Q: What does HSE06 ΔSCF on r²SCAN+rVV10 geometries give for a surface O atom (bonded to 2 Hf, and to Hf of the adsorbate; 0.2 Å above the adsorbate-free surface's top heavy atom) beside intact adsorbed HfCl4 on HfO<sub>2</sub>(001) (monoclinic, clean surface) (coverage 0.95 per nm²) (remark: its lab check passed, but had no case like this; the surface is metastable, as it has a lower form; partly dissociated, with a bond stretched by over 18%; a bond of the surface opens)?
A: The core-level O 1s binding energy (from the vacuum level of the adsorbate-free surface, calibrated to one measured line) is 536.15 eV and the core-level O 1s binding-energy shift (relative to the substrate's own line) is 0.11 eV.

Q: What does r²SCAN ΔSCF on r²SCAN+rVV10 geometries give for a surface O atom (bonded to H and Si, and to Cr of the adsorbate; donating an H bond to O; 0.3 Å below the adsorbate-free surface's top heavy atom) beside the adsorbed product of the step Cr(CO)6 → Cr(CO)5* + CO on α-cristobalite SiO2(101) with 4.9 single silanols per nm² (coverage 0.61 per nm²) (remark: its lab check passed, but had no case like this; the product may have lower forms)?
A: The core-level O 1s binding energy (from the vacuum level of the adsorbate-free surface, calibrated to one measured line) is 538.85 eV, the core-level O 1s binding-energy shift (relative to the substrate's own line) is 0.88 eV, the initial-state part of the O 1s shift (relative to the substrate's own line) is 0.86 eV and the final-state (screening) part of the O 1s shift (relative to the substrate's own line) is 0.02 eV.